Interstitial C in monoclinic HfO2 [P21/c] (net spin 1 μB at charge -1 and 0 μB at charge -2, in a metastable form at charge -1) was studied in HSE06 (remark: one charge is never the lowest (negative U); such values missed their lab check), where its lattice relaxation energy in charge state -1, starting from the relaxed structure of charge state -2 equals 1.13 eV, its Huang–Rhys factor on the q = -1 potential energy surface, starting from the q = -2 structure equals 34, its energy of the effective phonon mode at charge -1, 1D configuration coordinate for the -1/-2 transition equals 28 meV, its lattice relaxation energy in charge state -2, starting from the relaxed structure of charge state -1 equals 1.17 eV, its Huang–Rhys factor on the q = -2 potential energy surface, starting from the q = -1 structure equals 30 and its energy of the effective phonon mode at charge -2, 1D configuration coordinate for the -1/-2 transition equals 33 meV.